Computed values

LaHBr2 (space group P63/mmc), sheet, 2 layers
functional: rev-vdW-DF2
ionization energy: 7.23 eV

CaRb2Se4Zn2(010) surface (space group C2/m), 6.2 Å thin film
functional: DFT-PBEsol
ionization energy: 3.53 eV

CuSO4 (space group P-42c), (101) surface, 7.9 Å film
functional: HSEsol
remark: doubtful: this k-mesh is coarse for a metal
ionization energy: 9.16 eV

Na2O4PTl(100) surface (space group I-42m), 8.4 Å thin film
functional: r2SCAN+D3(BJ)
ionization energy: 5.94 eV

Sr2CuGaO3S (space group P4/nmm), (100) surface, 9.6 Å film
functional: DFT-r2SCAN
ionization energy: 3.07 eV

BiIr2O6(11-20) surface (space group P-31m), 10.6 Å thin film
functional: DFT-HSE06
remark: not the ground state
ionization energy: 6.01 eV

AlO3Si(10-10) surface (space group P-31m), 4.1 Å thin film
functional: HISS
ionization energy: 6.94 eV

ordered Mg0.5Cd0.5S(010) surface (space group Cm), 10.2 Å thin film
functional: DFT-r2SCAN
ionization energy: 6.45 eV

Al2As3B(010) surface (space group Imm2), 22.8 Å thin film
functional: DFT-HSE06
ionization energy: 5.04 eV

Ag2AsS4Tl(100) surface (space group I222), 10.0 Å thin film
functional: DFT (LDA)
remark: doubtful: this method may have relaxed the cell to another structure than the given one
ionization energy: 5.49 eV

In3NP2 (space group Cmc21), (110) surface, 11.5 Å film
functional: r2SCAN+D3(BJ)+SOC
ionization energy: 5.40 eV

HgC4N2H4Br2(100) surface (space group C2/m), 17.9 Å thin film
functional: DFT-r2SCAN
ionization energy: 6.04 eV

WMoO6 (space group Pm), sheet, 2 layers
functional: DFT (LDA)
remark: doubtful
ionization energy: 9.06 eV

Br6CaPb2, sheet
functional: mBEEF
ionization energy: 7.56 eV

GeO2(001) surface (space group C2/m), 19.6 Å thin film
functional: DFT-PBEsol
ionization energy: 8.28 eV

FePtSb2Ti2(110) surface (space group I-42d), 6.4 Å thin film
functional: r2SCAN+rVV10
ionization energy: 4.49 eV

GaInSSe2 (space group R3m), sheet, 1-layer slab
functional: HSE06+D3(BJ)
remark: doubtful
ionization energy: 5.17 eV

CN2O2Y2(11-20) surface (space group P-3m1), 5.5 Å thin film
functional: DFT-PBEsol
ionization energy: 4.45 eV

Cs2F6IrK(110) surface (space group Fm-3m), 6.4 Å thin film
functional: DFT-HSE06
ionization energy: 4.79 eV

SrHOBr (space group P63mc), (11-20) surface, 6.2 Å film
functional: DFT-PBEsol
ionization energy: 5.85 eV

Li2O3Pb, (010) film, ~14 Å thick, outermost Pb replaced by Sn
functional: vdW-DF-cx
ionization energy: 5.78 eV

LiInSi2O6 (space group C2/c), (001) surface, 5.1 Å film
functional: DFT-r2SCAN
ionization energy: 6.23 eV

ullmannite-type IrSbSe(001) surface (space group P2_13), 9.3 Å thin film
functional: TASK
ionization energy: 4.82 eV

AcMgO6Re(11-20) surface (space group P312), 10.5 Å thin film
functional: revTPSS
ionization energy: 6.25 eV